{"formula": "a-InGaZnO4 (low density, 4.75 g/cc)", "case": "O atom (bonded to 1 In, 1 Ga and 1 Zn; 2.61 Å from the defect) at interstitial H (charge +1; as a hydroxyl; nearest metals Ga at 2.4 Å, In at 2.6 Å, Zn at 2.8 Å, Ga at 3.2 Å and Zn at 3.3 Å)", "xc": "HSE06 on r2SCAN geometries", "remark": "such values missed their lab check; a learned potential made the glass", "quadrupole coupling C_Q of ¹⁷O [MHz]": 5.17}